1. Pt$_{2}$ThLi$_{4}$ [P4$_{2}$/mnm, #136]: r²SCAN V/N 17.5 Å³ per atom
2. Hf$_{6}$CN$_{2}$ [P$\bar{3}$1m, #162]: r²SCAN V/N 15.6 Å³ per atom
3. Cr$_{2}$Ba$_{3}$S$_{6}$ [R$\bar{3}$c, #167]: r²SCAN V/N 23.8 Å³ per atom
4. CuZr$_{4}$P [P4/mcc, #124]: GGA-PBEsol V/N 18.2 Å³ per atom